Computed values

- AlSc2N3 [Immm, orthorhombic], C atom occupying a N lattice site (site 2 of 2), 16.7% C doping: r²SCANh (remark: doubtful) total spin magnetic moment of the cell 0.481 μB, highest spin magnetic moment among all atomic sites 0.152 μB
- Y3ScO6 [R3, rhombohedral], Hf atom occupying an Y lattice site (site 3 of 3), site fraction 1/9: PBE (remark: doubtful) theoretical widest band gap in the vicinity of the Fermi level 4.226 eV
- Al2AsN [P-4m2, tetragonal]: PBEsol unit cell dimension a 3.510 Å, cell parameter along the c axis 5.060 Å, volumetric mass density 3.806 g/cm³, average nearest-neighbor distance 2.081 Å, Al–neighbour distance averaged over the 2 closest atoms 1.980 Å
- In4Se3S [P3m1, trigonal], Pb atom occupying an In lattice site (site 4 of 4), 6.25% Pb doping, +1% biaxial strain in the (0001) plane: PBE+D3(BJ) unit cell dimension a 4.035 Å, cell parameter along the c axis 16.67 Å, avg. dopant–NN distance (4 neighbors) 2.804 Å, ΔV/V (per-atom volumes) 1.015 %
- In2GaN2As(010) surface [Imm2, orthorhombic], 5.6 Å thin film: LDA WF 4.61 eV
- HfZr3Si4C8 [Cm]: PET-MAD-S 1.6 (machine-learned potential) transverse wave speed cT in a polycrystalline solid 3.103 km/s, ΘD (elastic) 445.1 K
- vacancy-ordered double perovskite Rb2WCl6(111) surface, 22.7 Å thin film: PET-OMAD-S (machine-learned potential) E_surf 0.08 J/m2
- ZnTiO3 [C2/m]: MACE-MPA-0+D3(BJ) (machine-learned potential) formation enthalpy -2.50 eV per atom [lab value: ZnTiO3 (R-3): formation enthalpy = -309.1 kcal/mol (298 K)]